DFT results

compound & symmetry & system & functional & result \\
\hline
RbAs & P2$_1$2$_1$2$_1$ & - & r2SCAN+rVV10 shifted to the HSE06 gap & refractive index n (λ → ∞) 2.60; electronic dielectric constant 6.77; n at 589 nm 2.85; zero-frequency electronic birefringence Δn(0) 0.551; birefringence value (Δn) at λ = 589 nm 0.255; direct absorption onset at α = 1 μm⁻¹ 1.31 eV \\
Ru2Al3 & I4/mmm & - & DFT-r2SCAN & (ρλ)_max (worst transport axis) 31.5 ×10⁻¹⁶ Ω m² \\
Sr$_4$Ca$_4$Co$_5$Fe$_3$O$_{24}$ & P1 & - & r2SCAN+U & average Bader volume of Sr 14.7 Å^3; average Bader volume of Ca 11.6 Å^3; average Bader volume of Co 6.9 Å^3; average Bader volume of Fe 6.6 Å^3; average Bader volume of O 11.8 Å^3 \\
Pd$_6$Au$_3$Sb & P2$_1$/m & - & DFT-r2SCAN & atomic volume 16.3 Å^3/atom \\
Ba$_3$LaRh$_2$O$_9$ & P$\bar{3}$m1 & - & DFT-r2SCAN & principal component of the electric field gradient at the lanthanum site -6.73 ×10²¹ V/m²; EFG asymmetry parameter η at the La site 0.00; absolute value of the nuclear quadrupole coupling constant of lanthanum 33.5 MHz; highest La NQR frequency 7.19 MHz; principal component of the electric field gradient at the rhodium site -1.51 ×10²¹ V/m²; EFG asymmetry parameter η at the Rh site 0.00 \\
TbWN3 & P21/m & - & r2SCAN shifted to the HSE06 gap & refractive index n (λ → ∞) 2.53; electronic dielectric constant 6.40; n at 589 nm 2.69; zero-frequency electronic birefringence Δn(0) 0.141; birefringence value (Δn) at λ = 589 nm 0.176; Abbe number V$_d$ 11 \\
La5Ti4O15 & P21/c & - & r2SCAN+U & bulk modulus B 161 GPa \\
PtTe$_2$I & C2/m & - & r2SCAN+rVV10 & principal component of the electric field gradient at the tellurium site 11.0 ×10²¹ V/m²; EFG asymmetry parameter η at the Te site 0.06; principal component of the electric field gradient at the iodine site 33.5 ×10²¹ V/m²; EFG asymmetry parameter η at the I site 0.06; absolute value of the nuclear quadrupole coupling constant of iodine 557 MHz; highest I NQR frequency 167 MHz \\
Na5TlSn3 & P21/c & 119Sn Mössbauer spectrum & DFT-r2SCAN & mean IS (vs. CaSnO$_3$ or SnO$_2$) 2.23 mm/s \\
SrRhIrGe2 & P4/nmm & - & DFT-r2SCAN & Ge 4p PDOS per atom integrated over occupied states 2.9; normalized first moment of the occupied Ge 4p projected density of states about E$_F$ -3.69 eV \\
Ca2Pd4Zn5 & Fmmm & - & DFT-r2SCAN & atomic volume 18.3 Å^3/atom \\
WMn$_2$B & Cmcm & - & DFT-r2SCAN & principal component of the electric field gradient at the boron site 0.16 ×10²¹ V/m²; EFG asymmetry parameter η at the B site 0.35; absolute value of the nuclear quadrupole coupling constant of boron 0.161 MHz; highest B NQR frequency 0.082 MHz \\
Y8As3PTe3 & R-3m & - & r2SCAN+rVV10 & optical dielectric constant (real part, 633 nm) 3.0; Im(ε) at 633 nm 6.0 \\
Sr$_5$PtAg$_2$ & C2/c & - & DFT-r2SCAN & average Bader volume of Sr 26.3 Å^3; average Bader volume of Pt 47.3 Å^3; average Bader volume of Ag 56.0 Å^3 \\
Zr$_3$Co$_6$Si$_2$ & Im$\bar{3}$m & - & DFT-r2SCAN & first-neighbor distance r(Co–Si) 2.37 Å; first-neighbor distance r(Zr–Co) 2.65 Å \\
Pt6Zn5In & Immm & - & DFT-r2SCAN & unscreened intraband plasma energy 7.01 eV; minimum unscreened plasma energy over polarizations 6.12 eV; lowest plasmon excitation energy 15.54 eV; −Re(ε)/Im(ε) at a wavelength of 633 nm 0.37; solar energy absorption of an opaque layer 35 %; visible light transmittance of a 10 nm film 33 % \\